Computed values

DFT-r2SCAN run on RaBa4CaIn4NOF25 in Pm finished: crystal density = 5.62 g/cm^3, energy above the lowest-energy combination of other phases = 75 meV/atom, crystal binding energy relative to isolated atoms = 4.64 eV per atom
DFT-r2SCAN run on RhSF in C2/m finished: crystal density = 5.28 g/cm^3, energy above the lowest-energy combination of other phases = 43 meV/atom, crystal binding energy relative to isolated atoms = 4.26 eV per atom
r²SCAN+U run on Be4MnO5 in Pmn2_1 finished: crystal density = 3.65 g/cm^3, energy above the lowest-energy combination of other phases = 78 meV/atom
r²SCAN+rVV10 run on HfTaMoSe6 in P3 finished: crystal density = 7.25 g/cm^3, energy above the lowest-energy combination of other phases = 34 meV/atom, crystal binding energy relative to isolated atoms = 5.19 eV per atom, DOS at EF = 0.16 per eV per atom
r²SCAN+rVV10 run on NaBF4 in P4/nmm finished: crystal density = 2.31 g/cm^3, crystal binding energy relative to isolated atoms = 4.94 eV per atom [experiment: NaBF4 (ferruccite, Cmcm): density 2.511 g/cm³ (calculated from unit cell, X-ray density)]
r²SCAN+rVV10 run on PtTiF7 in P-1 finished: crystal density = 5.19 g/cm^3, crystal binding energy relative to isolated atoms = 4.46 eV per atom
DFT-r2SCAN run on Si3BN5 in P-3 finished: crystal density = 2.99 g/cm^3, crystal binding energy relative to isolated atoms = 6.14 eV per atom
r²SCAN+rVV10 run on ZrTaV2Se6 in P-1 finished: crystal density = 6.77 g/cm^3, energy above the lowest-energy combination of other phases = 42 meV/atom, crystal binding energy relative to isolated atoms = 5.20 eV per atom, DOS at EF = 0.28 per eV per atom
DFT-r2SCAN run on Pd3AgGe in P21/c finished: crystal density = 10.73 g/cm^3, energy above the lowest-energy combination of other phases = 23 meV/atom, crystal binding energy relative to isolated atoms = 4.15 eV per atom, DOS at EF = 0.31 per eV per atom
DFT-r2SCAN run on Be3PN in R3c finished: crystal density = 2.65 g/cm^3, crystal binding energy relative to isolated atoms = 4.32 eV per atom
r²SCAN+U+rVV10 run on Bi3CuO6 in P2/m finished: crystal density = 9.10 g/cm^3, energy above the lowest-energy combination of other phases = 84 meV/atom
DFT-HSE06 run on Ni7Mn8O24 in P-3 finished: crystal density = 5.60 g/cm^3, energy above the lowest-energy combination of other phases = 68 meV/atom
DFT-r2SCAN run on Li4ZnTi8V4N17 in I4/m finished: crystal density = 4.97 g/cm^3, crystal binding energy relative to isolated atoms = 5.68 eV per atom, DOS at EF = 0.202 per eV per atom
DFT-r2SCAN run on Mn2Pd in Pnma finished: crystal density = 8.11 g/cm^3, energy above the lowest-energy combination of other phases = 31 meV/atom, crystal binding energy relative to isolated atoms = 3.85 eV per atom, DOS at EF = 0.54 per eV per atom
r²SCAN+rVV10 run on RuIrTaSe6 in Pmn21 finished: crystal density = 8.16 g/cm^3, energy above the lowest-energy combination of other phases = 47 meV/atom, crystal binding energy relative to isolated atoms = 4.95 eV per atom
r²SCAN+rVV10 run on LaBiZnO4 in P212121 finished: crystal density = 7.46 g/cm^3, energy above the lowest-energy combination of other phases = 60 meV/atom, crystal binding energy relative to isolated atoms = 5.10 eV per atom